Computed values

Task: estimate the LDA result for a neutral v_Te center (next to 3 Sc) in a sheet of BiSc3Se2Te3S (20 atoms per supercell, pure elements as reference) (remark: doubtful: it includes the strain energy of another functional's geometry).
Answer: defect formation enthalpy ΔHf 2.73 eV

Task: estimate the PBE result for 2H-GaP(11-20) (3.9 Å thick).
Answer: ionization potential (IP) 5.78 eV
In the lab, GaP (F-43m) shows an ionisation energy of 6.01 eV.

Task: estimate the r²SCAN result for a Cu_Zn center (site 1 of 5) in CdZn5O6 in P3m1, no. 156 (1/15 substitution).
Answer: total spin magnetic moment of the cell 1.04 μB and maximum spin magnetic moment on a single atom 0.632 μB

Task: estimate the r²SCAN result for NbAl5(10-10) in P6322, no. 182 (8.7 Å thick).
Answer: theoretical Eg 0.00 eV